DFT results

Within r2SCAN+U, chromium(III) vanadate in Cmm2 is found to have a density of 4.66 g/cm^3.
Within HSE06, CeCuSe2 in P21/c is found to have a calculated VBM–CBM gap of 1.66 eV.
Within r2SCAN+rVV10, AgC2Sb in P1 is found to have an E_f of 0.04 eV per atom.
Within r²SCAN, VMn4B3 in I4/mcm is found to have a bulk modulus of 210 GPa.
Within r²SCAN, ZrTi3Mo2Fe12 in P-62m is found to have a magnetic moment of 1.43 μ_B/atom.
Y2PtSe4 in P212121 was studied in r2SCAN+rVV10, where its density equals 6.78 g/cm^3, its energy relative to competing phases equals 156 meV per atom and its cohesion energy equals 5.18 eV per atom.
ZnWN2 in P3m1 was studied in r²SCAN, where its G equals 84 GPa and its Young's modulus E equals 229 GPa.
The (110) surface of Zr4V3CrAs4 in P4/mmm was studied in r²SCAN, where its E_surf equals 1.55 J m⁻².
PtVSbS6 in P2/m was studied in r2SCAN+rVV10, where its volume equals 20.5 Å³ per atom.
(BF3)(PF3) in P21 was studied in r2SCAN+rVV10, where its calculated VBM–CBM gap equals 6.27 eV.
Within r²SCAN, In2Al3N5 in P63mc is found to have a calculated VBM–CBM gap of 1.02 eV.
Within r²SCAN, the (112) surface of FeCoP in Pnma is found to have a vacuum work function of 4.61 eV.
Hf4Mn5NiSi2 in Amm2 was studied in r²SCAN, where its density equals 10.25 g/cm^3, its energy relative to competing phases equals 42 meV per atom, its cohesion energy equals 5.09 eV per atom and its electronic density of states at the Fermi level N(E_F) equals 0.37 per eV per atom.
caesium antimony bromide in P-3m1 was studied in r2SCAN+rVV10, where its magnetic moment equals 0.00 μ_B/atom.
Hf4Mn2In5 in P2/m was studied in r²SCAN, where its magnetic moment equals 0.41 μ_B/atom.
Within r2SCAN+U, CeTm2O4 in Pnma is found to have a volume of 13.6 Å³ per atom.
Within r²SCAN, Ga4Si in P63/mmc is found to have a density of 4.87 g/cm^3, an energy relative to competing phases of 149 meV per atom, a cohesion energy of 3.06 eV per atom and an electronic density of states at the Fermi level N(E_F) of 0.28 per eV per atom.
Within r²SCAN, LuZrO3F in Pc is found to have a bulk modulus of 179 GPa.
Within r2SCAN+rVV10, Sc2SbS5 in P-1 is found to have a density of 3.30 g/cm^3, an energy relative to competing phases of 115 meV per atom and a cohesion energy of 4.69 eV per atom.
Within r²SCAN, cobalt monoboride in Pnma is found to have a G of 165 GPa and a Young's modulus E of 424 GPa.
The (001) surface of Ni3Pt4 in I4/mmm was studied in r²SCAN, where its vacuum work function equals 5.52 eV.
Within r²SCAN, Al2HfN3 in P3m1 is found to have a density of 6.96 g/cm^3, a cohesion energy of 6.32 eV per atom and an electronic density of states at the Fermi level N(E_F) of 0.034 per eV per atom.
Within r²SCAN, Sr2RuIO6 in P21/c is found to have a magnetic moment of 0.00 μ_B/atom.
V4O5 in I4/m was studied in HSE06, where its E_f equals -2.63 eV per atom.
Within r2SCAN+U, (NH4)3Cu4F11 in C2 is found to have an E_f of -1.30 eV per atom.
Within UppASD on a fit to orders in HSE06, RbAgFeF6 in Imma (couplings: orders-hse06, transition: Néel, kelvin: 300) is found to have a frequency at the top of the magnon spectrum at 300 K of 183 THz and an AFM transition temperature T_N (as used in spin dynamics) of 901 K.
CuIn2GeO6 in C2/c was studied in r²SCAN, where its E_f equals -1.61 eV per atom.
Within r²SCAN, BiCr2O5 in P21/c is found to have a largest local moment of 2.31 μB, a saturation magnetization of 0.00 T and an energy of the lowest non-ferromagnetic order relative to the ferromagnetic state of -10 meV per magnetic atom.
Within the RPA on two polymorphs, lanthanum(III) fluoride in P63/mmc is found to have a RPA correction to ΔE relative to the starting polymorph of 0.0 meV per atom, a RPA energy relative to the starting structure of 0.0 meV per atom and a RPA lowering of the energy relative to the starting structure of 0.0 meV per atom.
Within r2SCAN+DMFT at 600 K with U = 7.5 eV and a fixed double counting, paramagnetic, Li4NiCuN2 in P-3m1 (u: 7.5, double counting: fixed, bands: r2scan, kelvin: 600) is found to have a DMFT-calculated electronic gap of the paramagnet of 0.0 eV, a maximum persistent local magnetic moment along one axis in the paramagnetic state (DMFT) of 0.68 μB and a largest equal-time local moment along one axis in DMFT of 1.08 μB.
Within r2SCAN+rVV10, BeAl2Ge2As4 in Pc is found to have a calculated VBM–CBM gap of 1.03 eV.
Within r2SCAN+rVV10, antimony arsenide in C2/m is found to have an E_f of 0.02 eV per atom.